Zr4SiC2 (P21/m), neutral missing zirconium atom (16-fold site), simulation box of 28 atoms by MS-B86bl => mean density of states in a window of roughly ±0.4 eV centred on EF 0.490 states/eV per atom
Mg2AuIn (P4/mmm), Ca substituting for Mg, 1 in 16 by optB88-vdW => mean density of states in a window of roughly ±0.4 eV centred on EF 0.348 states/eV per atom
MgSc2Zn (P4/mmm), neutral antisite scandium on the zinc sublattice, simulation box of 32 atoms by LDA => mean density of states in a window of roughly ±0.4 eV centred on EF 1.117 states/eV per atom
TiTaMoAl (P4mm), Nb substituting for Ta, 1 in 8 by PBEsol => mean density of states in a window of roughly ±0.4 eV centred on EF 0.562 states/eV per atom
TaPt7 (C2/m), neutral antisite tantalum on the platinum sublattice (next to 9 Pt and 3 Ta), simulation box of 32 atoms by r2SCAN => mean density of states in a window of roughly ±0.4 eV centred on EF 0.630 states/eV per atom
Sc9In3N2 (P-3m1), bismuth at the indium position (site 2 of 2), sublattice concentration 1/6 by PBEsol => mean density of states in a window of roughly ±0.4 eV centred on EF 0.830 states/eV per atom
ScPd14Zn (P4/mmm) by optB88-vdW => mean density of states in a window of roughly ±0.4 eV centred on EF 1.114 states/eV per atom
Si5C3 (P3m1), neutral interstitial lithium, simulation box of 32 atoms by r²SCAN+rVV10 => mean density of states in a window of roughly ±0.4 eV centred on EF 0.125 states/eV per atom
Ca2AgCu3P4 (P-4m2), antimony at the phosphorus position (site 3 of 3), Sb doping level: 25% by PBEsol => mean density of states in a window of roughly ±0.4 eV centred on EF 0.324 states/eV per atom
Hf3Zr3VBi2 (P31m) by LDA => mean density of states in a window of roughly ±0.4 eV centred on EF 0.847 states/eV per atom
Hf2PdNi3Al2 (P-4m2), neutral antisite nickel on the hafnium sublattice, simulation box of 32 atoms by r2SCAN => mean density of states in a window of roughly ±0.4 eV centred on EF 0.604 states/eV per atom
Pd2Au3In8 (Cmmm) by r2SCAN => mean density of states in a window of roughly ±0.4 eV centred on EF 0.338 states/eV per atom
MoIr2Co (Cmcm) by HSE06 => mean density of states in a window of roughly ±0.4 eV centred on EF 0.619 states/eV per atom
CaPtSi (Pnma) by HSE12 => mean density of states in a window of roughly ±0.4 eV centred on EF 0.320 states/eV per atom
antiperovskite Sc3InN, lithium at the indium position, sublattice concentration 1/8 by revTPSS => mean density of states in a window of roughly ±0.4 eV centred on EF 0.508 states/eV per atom
Sc2ZnGa (P4/mmm) by HSE06 => mean density of states in a window of roughly ±0.4 eV centred on EF 0.460 states/eV per atom
RuRh2Pt6 (C2/m), neutral missing ruthenium atom, simulation box of 36 atoms by HSE06 => mean density of states in a window of roughly ±0.4 eV centred on EF 1.021 states/eV per atom
Sr2Ca4La (P3m1), neutral Sr-on-La antisite, 28-atom cell by r²SCAN+SOC => mean density of states in a window of roughly ±0.4 eV centred on EF 1.324 states/eV per atom
CuNi5Te8 (I-4m2), magnesium at the nickel position (4-fold site), sublattice concentration 1/10 by HSE06 => mean density of states in a window of roughly ±0.4 eV centred on EF 0.492 states/eV per atom
La6IrRhO14 (C2/m) by r2SCAN => mean density of states in a window of roughly ±0.4 eV centred on EF 0.228 states/eV per atom, spin polarization near the Fermi level -68.99 %, largest local spin magnetic moment μ_spin 1.232 μ_B
Y4PSe2S (P2/m) by BEEF-vdW => mean density of states in a window of roughly ±0.4 eV centred on EF 0.384 states/eV per atom
Ca2AuGe2 (C2/m) by HSE06 => mean density of states in a window of roughly ±0.4 eV centred on EF 0.243 states/eV per atom
L12 VPt3, scandium at the platinum position, sublattice concentration 1/24 by PBEsol => mean density of states in a window of roughly ±0.4 eV centred on EF 0.994 states/eV per atom, spin polarization near the Fermi level 65.92 %, total spin magnetic moment of the cell 12.35 μ_B, largest local spin magnetic moment μ_spin 1.546 μ_B
Ti3CrC4 (R-3m), neutral missing carbon atom (next to 3 Cr and 3 Ti), simulation box of 32 atoms by r²SCAN+rVV10 => mean density of states in a window of roughly ±0.4 eV centred on EF 0.334 states/eV per atom, spin polarization near the Fermi level 36.10 %, total spin magnetic moment of the cell 6.702 μ_B, largest local spin magnetic moment μ_spin 1.873 μ_B